Simulation summary

Calculations on Ta diffusing by the vacancy mechanism in titanium disilicide (Cmcm) (on the Ti site, paired with a V_Ti, axes a < c < b, rich limits from the pure elements or spontaneous vacancy formation, competing phases ignored) with PBEsol on r2SCAN geometries (remark: the same calculation in r2SCAN missed its lab check; an upper bound; diffusion in real samples may be far faster) yield a Q with thermal equilibrium vacancies (Ti-rich limit) of 8.47 eV and a Q with thermal equilibrium vacancies (Si-rich limit) of 6.46 eV.

Calculations on Cd diffusing by the vacancy mechanism in tungsten carbide (P-6m2) (W sublattice, paired with V_W, rich limits at the elemental references or the onset of spontaneous vacancy formation, other compounds not considered) with r²SCAN (remark: this method missed its lab check; diffusion in real samples may be far faster) yield a Q with thermal equilibrium vacancies (W-rich limit) of 9.80 eV and a Q with thermal equilibrium vacancies (C-rich limit) of 9.34 eV.

Calculations on K migration by the vacancy mechanism in Ru2Al3 (I4/mmm) (on Al's site, paired with a vacancy of Al, rich limits set by the pure elements or spontaneous vacancies, ignoring other compounds) with r²SCAN (remark: this method missed its lab check; an upper bound; diffusion in real samples may be far faster) yield a Q with thermal equilibrium vacancies (Ru-rich limit) of 3.02 eV and a Q with thermal equilibrium vacancies (Al-rich limit) of 4.30 eV.

With optB86b-vdW on r2SCAN geometries, we obtain for Ag diffusing by the vacancy mechanism in ruthenium monosilicide (Pm-3m) (Ru sublattice, paired with V_Ru, rich limits at the elemental references or the onset of spontaneous vacancy formation, other compounds not considered) (remark: the same calculation in r2SCAN missed its lab check; may not be converged with the cell's size; an upper bound; diffusion in real samples may be far faster) a Q with thermal equilibrium vacancies (Ru-rich limit) of 4.53 eV and a Q with thermal equilibrium vacancies (Si-rich limit) of 3.93 eV.